{"compound": "(2×2)-O_hcp/Ru(0001) at θ_O = 0.25", "system": "C atom (bonded to 3 H and N; one of 8 alike) of intact adsorbed Zr(NMe2)4, coverage 0.99 per nm²", "method": "PBEsol ΔSCF on r²SCAN+rVV10 geometries", "remark": "not checked against measurements", "C 1s core-electron binding energy shift ΔCEBE relative to C with 3 H and N as bonded neighbours in Zr(NMe2)4 vapour, after adding the work function of the surface without the adsorbate [eV]": -0.89}